Calculations on the aqueous cleavage of the Si-N bond of Si(SiH3)3-NHSiH3 (a cluster model of silicon-rich nitride) by acid hydrolysis with H3O⁺ (3 further explicit waters, etchant at 1 mol/L, associative path) with ωB97M-V/SMD//B3LYP-D4 (remark: this method missed its lab check; rough, as its top isn't a saddle; ωB97M-V's Si-N barriers are far below those from measured etch rates) yield an overall free-energy barrier ΔG‡ (25 °C, largest climb from the reactants or any earlier minimum) of 39.7 kJ/mol, a per-bond log10 TST rate (rate in s⁻¹) for 1 M etchant at T = 25 °C of 5.8 and a base-10 logarithm of the second-order rate constant per bond in L/(mol·s) from the Eyring equation at 25 °C and infinite dilution of 5.8.
With r2SCAN-D4/SMD//B3LYP-D4, we obtain for the aqueous cleavage of the Sc-O bond of Sc(OH)F(H2O)-OSc(OH)2(H2O) (a cluster model of Sc2O3) by HF with H3O⁺ (3 further explicit waters, etchant at 1 mol/L, its parts already together, a path on which the metal first binds the new group) (remark: this method missed its lab check; another path, with a much lower barrier, may be taken instead; the metal has fewer neighbors than in many solids, so may react far more easily than its film; the metal may hold too few waters; ωB97M-V's barriers on metals are below measured ones; forms with a further bridge, which can be much lower, were left out) an overall free-energy barrier ΔG‡ (25 °C, largest climb from the reactants or any earlier minimum) of 40.5 kJ/mol and a decadic logarithm of the Eyring–Polanyi rate per bond in s⁻¹ at 25 °C with the pre-formed etchant complex at 1 mol dm⁻³ of 5.7.
Calculations on the etch reaction of Si(SiH$_{3}$)$_{2}$F-SiH$_{3}$ with NH$_{4}$⁺/F⁻ (silicon cluster model, Si-Si bond breaking, aqueous) (reactants plus 3 explicit H2O, preformed etchant complex conc. 1 M, associative mechanism) with PBE0-D3(BJ)/SMD//B3LYP-D4 (remark: this method missed its lab check; B3LYP-D4 and ωB97M-V disagree, so the saddle may be misplaced) yield an overall free-energy barrier ΔG‡ (25 °C, largest climb from the reactants or any earlier minimum) of 88.4 kJ/mol and a decadic logarithm of the Eyring–Polanyi rate per bond in s⁻¹ at 25 °C with the pre-formed etchant complex at 1 mol dm⁻³ of -2.7.
Calculations on the aqueous etch step in which OH⁻ breaks the Si-O bond of the Sn-silicate cluster SiF$_{3}$-OSn(OH)$_{3}$ (3 added explicit waters, c(etchant) = 1 mol/L, associative path instead of the lowest path located) with r2SCAN-D4/SMD//B3LYP-D4 (remark: this method missed its lab check; the metal has fewer neighbors than in many solids, so may react far more easily than its film; the metal may hold too few waters; forms with a further bridge, which can be much lower, were left out) yield an overall free-energy barrier ΔG‡ (25 °C, largest climb from the reactants or any earlier minimum) of 25.4 kJ/mol.
Calculations on H$_{2}$O$_{2}$-mediated oxidation of the SiGeSn model compound Si(SiH$_{3}$)(SnH$_{3}$)(OH)–H at the Si–H bond in water (oxidation by a one-step mechanism, 1 mol dm⁻³ etchant, 3 explicit water molecules added) with ωB97M-V/SMD//B3LYP-D4 (remark: this method missed its lab check; a lower path may exist) yield an overall free-energy barrier ΔG‡ (25 °C, largest climb from the reactants or any earlier minimum) of 135.2 kJ/mol, a per-bond log10 TST rate (rate in s⁻¹) for 1 M etchant at T = 25 °C of -10.9 and a base-10 logarithm of the second-order rate constant per bond in L/(mol·s) from the Eyring equation at 25 °C and infinite dilution of -10.9.
Calculations on the aqueous cleavage of the Sn-O bond of Sn(CH3)2(OH)-OSn(OH)2CH3 (a cluster model of a tin-oxo resist) by H2O2 (keeping its O-O bond) (pathway with the entering group first bound to the metal, at 1 M etchant with 3 more explicit waters) with PBE0-D3(BJ)/SMD//B3LYP-D4 (remark: this method missed its lab check; rough, as its top isn't a saddle; the metal has fewer neighbors than in many solids, so may react far more easily than its film; the metal may hold too few waters; ωB97M-V's barriers on metals are below measured ones; forms with a further bridge, which can be much lower, were left out) yield an overall free-energy barrier ΔG‡ (25 °C, largest climb from the reactants or any earlier minimum) of 19.9 kJ/mol and a per-bond log10 TST rate (rate in s⁻¹) for 1 M etchant at T = 25 °C of 9.3.
Calculations on HF attack on a Hf(OH)$_{3}$-OHf(OH)$_{3}$ cluster representing HfO$_{2}$ with Hf–O bond rupture in aqueous medium (pathway with the entering group first bound to the metal, at 1 M etchant with 6 more explicit waters) with ωB97M-V/SMD//B3LYP-D4 (remark: this method missed its lab check; the metal has fewer neighbors than in many solids, so may react far more easily than its film; the metal may hold too few waters; ωB97M-V's barriers on metals are below measured ones; forms with a further bridge, which can be much lower, were left out) yield an overall free-energy barrier ΔG‡ (25 °C, largest climb from the reactants or any earlier minimum) of 53.0 kJ/mol and a per-bond log10 TST rate (rate in s⁻¹) for 1 M etchant at T = 25 °C of 3.5.
With r2SCAN-D4/SMD//B3LYP-D4, we obtain for the Ge–Ge bond-breaking reaction between water and Ge(GeH$_{3}$)$_{3}$-GeH$_{3}$ (a cluster representing germanium) under aqueous conditions with H$_{3}$PO$_{4}$ as the assisting species (adduct-free direct pathway, 1 M etchant, 3 added explicit waters) (remark: this method missed its lab check; ωB97M-V's barriers for Ge and SiGe are far above those from measured etch rates) an overall free-energy barrier ΔG‡ (25 °C, largest climb from the reactants or any earlier minimum) of 182.2 kJ/mol and a per-bond log10 TST rate (rate in s⁻¹) for 1 M etchant at T = 25 °C of -19.1.
With DLPNO-CCSD(T)/CBS//B3LYP-D4 plus ωB97M-V/SMD solvation, we obtain for the aqueous cleavage of the Si-O bond of Si(CH3)2-O in the ring Si(CH3)2O(SiH2O) (a cluster model of a low-k organosilicate) by F⁻ (3 further explicit waters, etchant at 1 mol/L, associative path) (remark: this method missed its lab check) an overall free-energy barrier ΔG‡ (25 °C, largest climb from the reactants or any earlier minimum) of 39.2 kJ/mol and a per-bond log10 TST rate (rate in s⁻¹) for 1 M etchant at T = 25 °C of 5.9.
With r2SCAN-D4/SMD//B3LYP-D4, we obtain for the aqueous cleavage of the Si-C bond of Si(OH)2F-CH3 (a cluster model of a low-k organosilicate) by two HF (3 further explicit waters, etchant at 1 mol/L, its parts already together, a second alternative to the lowest path found, associative path) (remark: this method missed its lab check) an overall free-energy barrier ΔG‡ (25 °C, largest climb from the reactants or any earlier minimum) of 137.5 kJ/mol.
Calculations on HF$_{2}$⁻-mediated Ti–O bond scission in the TiO$_{2}$ model cluster Ti(OH)$_{3}$-OTi(OH)$_{3}$ in water (no extra explicit H2O, [etchant] = 1 M, pathway where the new group coordinates to the metal first) with PBE0-D3(BJ)/SMD//B3LYP-D4 (remark: this method missed its lab check; the metal has fewer neighbors than in many solids, so may react far more easily than its film; the metal may hold too few waters; with so few waters the barrier may be far off; ωB97M-V's barriers on metals are below measured ones; forms with a further bridge, which can be much lower, were left out) yield an overall free-energy barrier ΔG‡ (25 °C, largest climb from the reactants or any earlier minimum) of 51.8 kJ/mol and a per-bond log10 TST rate (rate in s⁻¹) for 1 M etchant at T = 25 °C of 3.7.
With ωB97M-V/SMD//B3LYP-D4, we obtain for the aqueous cleavage of the Si-O bond of Si(OH)3-OAl(OH)3⁻ (a cluster model of a silicate of Al) by F⁻ (3 added explicit waters, c(etchant) = 1 mol/L, associative path instead of the lowest path located) (remark: this method missed its lab check; continuum solvation is poor at so high a charge; the metal has fewer neighbors than in many solids, so may react far more easily than its film; the metal may hold too few waters; forms with a further bridge, which can be much lower, were left out) an overall free-energy barrier ΔG‡ (25 °C, largest climb from the reactants or any earlier minimum) of 99.9 kJ/mol.